DFT results

Calculations on Pb<sub>2</sub>CdTe<sub>3</sub> [P-3m1, trigonal] with PBEsol yield a formation energy per atom of -0.33 eV atom⁻¹.